Computed values

When the gas-phase reaction P(NEtMe)3 → PH(NEtMe)2 + MeN=CHMe is calculated with transition-state theory on PBE0-D3(BJ) (remark: not checked against measurements), the log10[k∞(200 °C)/s⁻¹] is -14.8, the log10[k∞(300 °C)/s⁻¹] is -9.9 and the log10[k∞(400 °C)/s⁻¹] is -6.4.
We ran ωB97M-V//r²SCAN+rVV10 on CH3F/fluorinated α-Al2O3(0001) (15.3 bridging F nm⁻²) (adsorbed as the whole molecule, 0.73 per square nanometre) (remark: not checked against measurements) and found that its E_ads (negative for stable adsorption) is -0.20 eV.
We ran DD-PBE0 on an interstitial O2 molecule in amorphous In-Ga-Zn oxide (In:Ga:Zn = 1:3:6) (site: beside a void, form at q = 0: triplet O2, metal bonds: none on either O, E_C − E_F = 0 eV, reference: O2(g)) (remark: a learned potential made the glass; not checked against measurements, and a related check on crystals missed; without dispersion; one site in one model) and found that its formation energy of the defect in the 0 charge state is 1.33 eV and its formation energy of the defect in the -1 charge state is -0.23 eV.
We ran PBE0-D3(BJ) on gaseous SbI2 and found that its Sb-L bond length (L bound through I) is 2.699 Å, its q_IAO of the central Sb is 0.35 e and its atoms-in-molecules (AIM) charge of the central Sb atom is 0.68 e.
We ran ωB97M-V without VV10//ωB97X-D3(BJ) on gaseous Ti(SH)3 (name: tris(sulfanyl)titanium) and found that its dipole moment μ is 1.09 D.
We ran optB88-vdW//rev-vdW-DF2 on CH3C(CH3)N* → CH3C(CH2)N* + H* on the Al-terminated Al3Ta(110) surface (remark: not checked against measurements) and found that its energy of reaction with all species adsorbed separately is 0.60 eV.
When a Zn atom (neighbours O at 1.93, 1.96, 2.05 and 2.06 Å; H at 1.87 Å; nearest metal Zn at 2.77 Å; 1.87 Å from the defect) at interstitial H (charge 0; as H on metal; nearest metals Zn at 1.6 Å, Zn at 1.9 Å, In at 2.4 Å, Zn at 3.1 Å and Zn at 3.2 Å) in In-Zn-O in the amorphous phase (In:Zn at. ratio 1:1) is calculated with r2SCAN (remark: a learned potential made the glass; the structure isn't a minimum in HSE06; the isotropic part lacks core polarization; this form is never the stable one in HSE06), the a_iso(⁶⁷Zn) is -27.9 MHz, the smallest-magnitude principal value of the ⁶⁷Zn hyperfine tensor is -19.2 MHz, the zinc-67 principal hyperfine parameter A of intermediate magnitude is -27.7 MHz and the largest-magnitude ⁶⁷Zn A-tensor principal component is -36.8 MHz.
When a Zn atom (bonded to 4 O; 3.86 Å from the defect) at an O vacancy holding one H (charge +1; as H on metal; the missing O was bonded to 4 In; nearest metals In at 2.0 Å, In at 2.3 Å, In at 2.4 Å, In at 2.4 Å and In at 3.4 Å) in amorphous indium gallium zinc oxide with an atomic ratio of In:Ga:Zn = 3:1:2 is calculated with LAK on r²SCAN geometries (remark: such values missed their lab check; a learned potential made the glass; the structure isn't a minimum in HSE06; includes a lasting rearrangement of the glass), the ⁶⁷Zn quadrupolar coupling constant C_Q is -26.5 MHz.
We ran r²SCAN + T-matrix and Boltzmann transport on Ta_{Ga} in ZnInGaO4 (indium gallium zinc oxide) (space group R3m) (modeled as ordered, q = +2 defects at 1E20/cm³, no phonon scattering by electrons or holes) (remark: this method missed its lab check on dopants that give free carriers; the defect's scattering is probably a little low; the real, disordered material conducts heat much less well) and found that its mean phonon relaxation rate due to defect scattering at 0.5 THz is 0.026 ns⁻¹, its mean phonon relaxation rate due to defect scattering at 1 THz is 0.48 ns⁻¹, its mean phonon relaxation rate due to defect scattering at 1.5 THz is 3.3 ns⁻¹, its mean phonon relaxation rate due to defect scattering at 2 THz is 17 ns⁻¹, its mean phonon relaxation rate due to defect scattering at 3 THz is 56 ns⁻¹ and its mean phonon relaxation rate due to defect scattering at 4 THz is 56 ns⁻¹.
When interstitial C at the metastable form of the coincidence interface of Al3Sc(111) with N-terminated wurtzite AlN(000-1) (A = 1.16 nm² per solute, coincidence lattice of 4:13 surface meshes, azimuthal rotation 13.9°, AlN strained by 3.2% and 3.2%) is calculated with r2SCAN (remark: this method missed its lab check; an idealized interface, with no sites tried inside the AlN; the clean interface may be only metastable; the conductor would break within itself first; the fracture surfaces are metastable; includes a transfer of charge that parted faces wouldn't have), the change in ideal work of separation per segregant atom, Rice-Wang thermodynamic model, segregant on the AlN fracture surface (negative if embrittling) is -0.35 eV and the areal change in work of separation caused by the solute (negative if embrittling), solute on the AlN fracture surface is -0.05 J m⁻².
We ran BEEF-vdW on rescaled rev-vdW-DF2 geometries on one As atom filling a single Ni vacancy 1.4 Å beneath the Al-terminated (100) facet of NiAl (remark: the same calculation in rev-vdW-DF2 missed its lab check on pure metals; metastable, as the impurity lies over 1 eV lower away from the site) and found that its impurity segregation energy, E(this site) − E(same site type 4.3 Å deep) is -0.36 eV.
We ran r²SCAN+rVV10 on a shorted metal-ferroelectric-metal structure of Pca2_1 Hf0.5Zr0.5O2(001) with W(110) as top and bottom electrodes (8 cation planes thick, ordered alloy, bcc W strained to fit the film, single domain, polarization counted from cubic fluorite, with Si in place of all the outermost cations at its top interface, polarized toward the top interface, at the interface that the polarization points toward) (remark: not checked against measurements; the film reconstructed here) and found that its number of contacts per unit area between film O and electrode W atoms is 15.1 per nm², its shortest O(film)–W(electrode) distance is 2.03 Å, its ⟨d⟩ of O(film)–W(electrode) contacts is 2.18 Å, its number of contacts per unit area between film Si and electrode W atoms is 16.4 per nm², its shortest Si(film)–W(electrode) distance is 2.43 Å and its ⟨d⟩ of Si(film)–W(electrode) contacts is 2.76 Å.
We ran r²SCAN+rVV10 on the etch step *RuF4 + *F → RuF5(g) (the Ru is an adatom, and takes F from the terrace) on Ru(0001) at a terrace loading of 4.0 F/nm² (surface area of 1.01 nm² per cell) (remark: not checked against measurements; the initial surface has a lower form) and found that its ΔE_rxn (to adsorbed products) is 0.35 eV and its reaction energy to the adsorbed product in its most stable configuration found is 0.27 eV.
When one added water molecule (whole or as two hydroxyls) in amorphous In-Zn oxide (In:Zn = 1:2) (at a site beside a void where it rests at charge 0 as two hydroxyls, with O bonded to In at 2.12 Å, In at 2.20 Å, and O bonded to Zn at 1.99 Å, In at 2.25 Å, In at 2.33 Å, Fermi level at the conduction band minimum, against water vapour) is calculated with HISS (remark: a learned potential made the glass; not checked against measurements, and a related check on crystals missed; without dispersion; one site in one model), the formation energy of the defect in the 0 charge state is -0.48 eV.
When a free-standing 0.73 nm diameter [0001] nanowire of Os (space group P63/mmc) (13 atoms per repeat) is calculated with PBEsol on rescaled r²SCAN geometries (remark: not checked against measurements), the energy per atom relative to the bulk crystal at 0 K is 2.110 eV per atom and the effective surface energy γ_eff at 0 K (excess energy per nominal area) is 4.44 J m⁻².
We ran r²SCAN+rVV10 on the reaction SiH2Cl* → SiH2* + Cl* (decomposition of an adsorbed fragment; the group's Cl moves to a surface Si atom that is three or more bonds from its site, and its Si atom bonds to a surface Si atom that is two bonds from its site) at the two atoms of one dimer (Si-SiH2Cl and Si-Cl) on otherwise clean Si(001)-2×1 at ε∥ = −1.5% (A = 2.29 nm² per surface cell) (remark: not checked against measurements; a state with two lone dangling bonds may have a lower, spin-polarized form) and found that its E_rxn is -0.65 eV.
We ran PBEsol on r²SCAN geometries on Cu migration by the vacancy mechanism in MoSi2 (space group I4/mmm) (on Mo's site, paired with a vacancy of Mo) (remark: not checked against measurements; an upper bound; activation energies built on it missed their lab check) and found that its migration barrier within the (001) plane is 6.23 eV, its upper bound on the migration barrier for three-dimensional diffusion is 6.79 eV and its maximum saddle-point energy of the dopant-moving jumps, with the lowest dopant–vacancy pair as zero is 2.50 eV.
We ran DD-RSH-CAM on C_{i} in ScAl7N8 (space group Cm) (ordered alloy) and found that its C–N nearest-neighbour bond length for charge -2 is 1.49 Å.
When a N_{i}-N_{i} pair in wurtzite gallium(III) nitride (charge +2, Cs symmetry, local vibrational mode: the 4th highest of 8 found about its light atoms) is calculated with r2SCAN (remark: the defect has a further local mode, which wasn't calculated), the mode kinetic energy fraction on N at 1.36 Å from the defect's N is 0.46, the mode kinetic energy fraction on N at 1.34 Å from the defect's N is 0.37, the fraction of the mode's kinetic energy on one of the two N atoms of the defect is 0.10 and the mode kinetic energy fraction on the second of the defect's two N atoms is 0.03.
We ran HSE06 on a F_{O}-C_{O} pair in monoclinic gallium(III) oxide (charge 0, spin 1/2, on the O site with 3 Ga at a mean 1.91 Å and the O site with 3 Ga at a mean 1.87 Å, about C1 symmetry, nucleus: O with 3 Ga at 1.84 to 1.95 Å, 2.81 Å from the atom with the most spin) (remark: this charge is never the stable one) and found that its isotropic hyperfine parameter a for ¹⁷O is -26.9 MHz, its anisotropic ¹⁷O hyperfine coupling constant b (A∥ = a + 2b) is -6.31 MHz, its C_Q(¹⁷O) is 6.49 MHz, its EFG asymmetry (V_xx − V_yy)/V_zz is 0.02, its site spin magnetisation (Voronoi-cell integration) is 0.044 electrons and its l = 0 projected spin population in the atom's PAW sphere is 0.003 electrons.
When Si–Si bond cleavage in the silicon cluster model SiH(SiH3)2-SiH3 by HF with HCl in aqueous solution (3 extra explicit H2O, [preassociated etchant] = 1 M, direct route, no adduct) is calculated with r²SCAN-D4/SMD//B3LYP-D4 (remark: this method missed its lab check), the ΔG of the reactant complex vs. separated reactants (25 °C) is 28.6 kJ/mol, the free-energy barrier from the separated reactants for Si–F bond formation and Si–Si bond cleavage with 2 hydrogen transfers at 25 °C is 131.5 kJ/mol and the ΔG(separated reactants → product complex) at 25 °C is -31.9 kJ/mol.
We ran r2SCAN on an additional O atom in a-Ta50N32O18 (single cell, highest saddle point on the lowest-barrier percolation path, Ta neighbors at 1.99, 2.02 and 2.08 Å) (remark: a learned potential made the glass) and found that its imaginary vibrational frequency of O in the fixed host (lowest of three modes) is 186 cm⁻¹, its frozen-host O vibrational frequency ν_2 (second of three in ascending order) is 527 cm^-1 and its O vibrational frequency (frozen host, highest of three modes) is 742 cm^-1.
When a suspended (100)-oriented film, 1.1 nm in thickness, of Mo (molybdenum) (space group Im-3m) (7 monolayers, 300 K, transport along [001]) is calculated with RPBE on rescaled r²SCAN geometries (remark: not checked against measurements; functionals differ widely on its moments), the ballistic conductance divided by width (G_b/W) is 14.9 G₀/nm, the ballistic electrical conductance divided by cross-section area is 1.04 ×10¹⁵ S/m², the specific ballistic conductance (G/A) divided by its bulk value is 0.834 and the conductivity normalised by its bulk value at the same constant τ is 0.442.
When an O atom (bonded to 2 In and 2 Zn; 3.09 Å from the defect) at an O vacancy holding two H (charge +2; as one H on metal and a hydroxyl; the missing O was bonded to 2 In and 2 Zn; nearest metals In at 2.2 Å, In at 2.6 Å, Zn at 2.7 Å, Zn at 3.0 Å and In at 3.8 Å) in amorphous indium gallium zinc oxide with an atomic ratio of In:Ga:Zn = 2:1:2 is calculated with r2SCAN (remark: such values missed their lab check; a learned potential made the glass; the structure isn't a minimum in HSE06), the C_Q (e²qQ/h) of ¹⁷O is 2.30 MHz and the electric-field-gradient (EFG) asymmetry η is 0.47.
We ran binary-encounter-Bethe (BEB) theory on Hartree-Fock orbitals with an ωB97M-V threshold on gaseous Ta(tBu)Cl4 (name: (tert-butyl)tetrachlorotantalum) (remark: not checked against measurements; Hartree-Fock's electronic state may differ from DFT's) and found that its peak total electron-impact ionisation cross-section is 25.8 Å² and its electron energy E_max at peak ionization cross section is 74 eV.
We ran r²SCAN+rVV10 on the ligand transfer O* + Hacac → O-H* + acac*, which hands acac to a top Si atom (originally bonded to 4 O) on amorphous SiO2 with 1.4 free OH per nm² (1.45 nm² cell) (remark: not checked against measurements; one patch of a glass that a learned potential made; the site is in a strained three-membered ring; the surface is metastable, as it has a lower form) and found that its E_ads of the reactant prior to reaction (more negative = stronger binding) is -1.66 eV, its reaction energy from the separated reactants to the product is -1.22 eV and its reaction energy (from the separated reactants to the product, in the surface's lowest form found) is -1.56 eV.
We ran HISS on F_i defect in amorphous In-Ga-Zn oxide, cation ratio In:Ga:Zn = 1:4:1 (fluoride site at q = -1, bond lengths F–Ga 1.91 Å and F–In 2.20 Å, E_F at the CBM, referenced to ½F2) (remark: a learned potential made the glass; not checked against measurements; one site in one model) and found that its formation energy of the defect in the -1 charge state is -3.43 eV.
We ran r²SCAN+rVV10 on a 180° domain wall of (010) orientation in ZrO2 in its polar orthorhombic Pca2_1 structure (Pbca-like wall (tetragonal pattern reversed, polar layers in register), +1% biaxial strain across the polar axis) and found that its mean bond length d_av of Zr away from the domain wall is 2.170 Å, its mean Zr bond length at the domain wall is 2.168 Å and its mean Zr bond length at the transition state for domain-wall motion is 2.212 Å.
We ran HSE06 on a Si atom (bonded to 4 O at 1.59 to 1.63 Å; 2.4 Å into the amorphous SiO2 from the Si/SiO2 interface at the channel's upper face) in a stack of HfO2/SiO2 on a (110)-oriented silicon substrate (remark: one small model of the interface) and found that its ground-state intrinsic atomic orbital (IAO) charge on the silicon atom is 1.81 e.
When an ordered monolayer of the phosphonic acid C10H6F17O3P (R-PO(OH)2 → RPO3H* + H*, R = 1H,1H,2H,2H-perfluorodecyl, H* on a surface anion) on TiO2(101) (anatase, clean surface) (packing density 3.45 molecules/nm², 2 per supercell) is calculated with r²SCAN+rVV10 on rev-vdW-DF2 geometries (remark: not checked against measurements), the per-molecule reaction energy ΔE_r (from the uncoated surface and gaseous reactant, ΔE_r < 0 favorable) is -3.14 eV.
We ran r²SCAN+rVV10 on Ti(OMe)4 adsorbed on Si0.5Ge0.5(100)-(2×1), with one H on each dimer atom (adsorbed as the whole molecule, 0.82 per square nanometre) (remark: one random arrangement of the alloy) and found that its surface deformation energy is 0.02 eV, its distortion energy of the adsorbate, E_dist,ads is 0.08 eV, its interaction energy of adsorbate and substrate frozen in their adsorbed geometries is -0.67 eV and its nonlocal dispersion contribution to the adsorption energy is -0.44 eV.
We ran r²SCAN+rVV10 on the band of the rock of NH2 bonded to Si (the higher in wavenumber of 2 such; 4 modes per cell) at the reacting site after the step N-H* + MoCl5 → N-MoCl4* + HCl on β-Si3N4(0001) with 6.0 NH2/nm² and 6.0 NH/nm² (in-plane cell area of 1.5 nm²) (remark: not checked against measurements; the product may have lower forms) and found that its infrared intensity I_⊥ (per cell, field perpendicular to the surface plane) is 24 km/mol.